Task: estimate the r²SCAN result for an In atom (bonded to 6 O; 3.30 Å from the defect) at an O vacancy with one H 3.7 Å away (charge +1; as H on metal; the missing O was bonded to 3 In and 1 Zn; the metals nearest to the vacant site are Zn at 1.6 Å, In at 2.1 Å, In at 2.6 Å, Zn at 3.0 Å and In at 3.0 Å) in amorphous phase of In-Ga-Zn-O with 5:1:3 cation stoichiometry (remark: such values missed their lab check, which had only other elements; a learned potential made the glass).
Answer: QCC C_Q for In-115 -100 MHz and asymmetry ηQ of the quadrupole coupling tensor 0.84

Q: What does r²SCAN give for an In atom (bonded to 5 O; 3.55 Å from the defect) at interstitial H (charge -1; as H on metal; nearest metals In at 1.8 Å, In at 1.9 Å, In at 2.8 Å, Ga at 3.1 Å and In at 3.5 Å) in amorphous phase of In-Ga-Zn-O with 5:1:6 cation stoichiometry (remark: such values missed their lab check, which had only other elements; a learned potential made the glass; usually not the lowest form at this charge; includes a lasting rearrangement of the glass; the sign means little, as η is near 1)?
A: The QCC C_Q for In-115 is -191 MHz and the asymmetry ηQ of the quadrupole coupling tensor is 0.95.

Q: What does LAK on r²SCAN geometries give for an In atom (bonded to 6 O; 2.83 Å from the defect) at interstitial H (charge +1; as a hydroxyl; nearest metals Ga at 2.4 Å, Ga at 2.6 Å, In at 2.8 Å, In at 3.1 Å and Zn at 3.3 Å) in amorphous InGaZnO4 of low density (5.24 g/cm³) (remark: such values missed their lab check, which had only other elements; a learned potential made the glass; includes a lasting rearrangement of the glass)?
A: The QCC C_Q for In-115 is 265 MHz.

Q: What does LAK on r²SCAN geometries give for an In atom (bonded to 6 O; 2.67 Å from the defect) at interstitial H (charge +1; as a hydroxyl; nearest metals In at 2.6 Å, Ga at 2.7 Å, In at 2.7 Å, In at 3.3 Å and In at 3.4 Å) in amorphous phase of In-Ga-Zn-O with 10:1:1 cation stoichiometry (remark: such values missed their lab check, which had only other elements; a learned potential made the glass; includes a lasting rearrangement of the glass)?
A: The QCC C_Q for In-115 is -88 MHz.

Task: estimate the LAK on r²SCAN geometries result for an In atom (bonded to 6 O; 3.92 Å from the defect) at an O vacancy (charge 0; the missing O was bonded to 2 In and 1 Ga; nearest metals Ga at 1.6 Å, In at 1.9 Å, In at 2.6 Å, Ga at 3.1 Å and In at 3.6 Å) in amorphous indium gallium oxide with an atomic In:Ga ratio of 2:1 (remark: such values missed their lab check, which had only other elements; a learned potential made the glass).
Answer: QCC C_Q for In-115 -203 MHz

Q: What does HSE06 on r²SCAN geometries give for an In atom (bonded to 6 O; 3.44 Å from the defect) at an O vacancy holding two H (charge +2; as one H on metal and a hydroxyl; the missing O was bonded to 1 In, 2 Ga and 1 Zn; nearest metals Ga at 1.7 Å, Zn at 2.0 Å, In at 2.2 Å, Ga at 2.9 Å and In at 3.8 Å) in amorphous phase of In-Ga-Zn-O with 2:1:1 cation stoichiometry (remark: such values missed their lab check, which had only other elements; a learned potential made the glass)?
A: The QCC C_Q for In-115 is 206 MHz.

Q: What does LAK on r²SCAN geometries give for an In atom (bonded to 6 O at 2.12 to 2.22 Å) in amorphous In-Zn oxide (In:Zn = 1:2) (defect-free, quenched sample 7) (remark: such values missed their lab check, which had only other elements; a learned potential made the glass)?
A: The QCC C_Q for In-115 is -165 MHz.

Q: What does LAK on r²SCAN geometries give for an In atom (bonded to 6 O; 3.62 Å from the defect) at an O vacancy (charge +2; the missing O was bonded to 2 In and 2 Zn; nearest metals Zn at 2.1 Å, In at 2.3 Å, Zn at 2.5 Å, In at 3.0 Å and In at 3.6 Å) in amorphous indium zinc oxide with an atomic In:Zn ratio of 1:1 (remark: such values missed their lab check, which had only other elements; a learned potential made the glass; includes a lasting rearrangement of the glass)?
A: The QCC C_Q for In-115 is 216 MHz.